Simulation summary

1. Cs2Pd3Se4 in Fmmm: r²SCAN+D3(BJ) volume 28.3 Å³ per atom
2. cubic Zn₃Ge in Pm3̄m: rev-vdW-DF2 density of states within about 0.2 eV of the Fermi level 0.369 states/eV per atom
3. LuTiAl6 in P-6m2: r2SCAN volume 16.8 Å³ per atom
4. TiTa2Si2 in P4/mbm: r2SCAN density of states within about 0.2 eV of the Fermi level 0.249 states/eV per atom
5. orthorhombic Cu₃S in Cmcm: vdW-DF-cx density of states within about 0.2 eV of the Fermi level 0.338 states/eV per atom
6. hexagonal LiRuAs in P6̄2m: SCAN density of states within about 0.2 eV of the Fermi level 0.300 states/eV per atom
7. Ir2P2TeS in P21: PBEsol mean electronic relative permittivity 16.70, long-wavelength refractive index (mean over directions) 4.087
8. tetragonal ordered Ta₀.₅Nb₀.₅Mo in P4/mmm: SevenNet-l3i5 (machine-learned potential) lowest optical phonon at the zone centre (negative if imaginary) 101.2 cm⁻¹
9. tetragonal AgAlCl₄ in I4̄: SG4 elastic constant C33 6.75 GPa, elastic constant C44 3.18 GPa, Poisson's ratio (Hill average) 0.210, longitudinal speed of sound in a polycrystal 1.565 km/s, transverse speed of sound in a polycrystal 0.948 km/s, elastic Debye temperature 99.16 K
10. Pd2InAl in P63/mmc: MACE-MPA-0 (machine-learned potential) elastic Debye temperature 268.7 K
11. Nb3Au in Pm-3n: WC density of states within about 0.4 eV of the Fermi level 1.167 states/eV per atom
12. tetragonal RuNiCuAl₂ in I4mm: PBEsol bulk modulus 185 GPa
13. cubic ZrRu₂Si in Fm3̄m: PBEsol (remark: without LO-TO splitting) highest zone-center phonon 260 cm⁻¹
14. orthorhombic BaSrMgAs₂ in Cmc2₁: optB88-vdW computed smallest direct gap 1.141 eV
15. wurtzite ZnTe in P6₃mc, +2.4% shear strain between [11-20] and [0001]: PBEsol on HSE06 bands with spin–orbit coupling electron mobility at 300 K (mean over directions) 1257 cm²/(V s), hole mobility at 300 K (mean over directions) 168.3 cm²/(V s); vs measured: ZnTe (phase not stated): electron mobility 340 cm²/(V s) (single crystal, n-type, strongly illuminated); unstrained ZnTe (F-43m): hole mobility 100 cm²/(V s) (298 K)
16. Cu, +2% uniaxial strain along [001], other dimensions held: r2SCAN mean distance to the nearest neighbour 2.529 Å, shortest distance from Cu to its first shell of neighbours 2.529 Å, longest distance from Cu to its first shell of neighbours 2.554 Å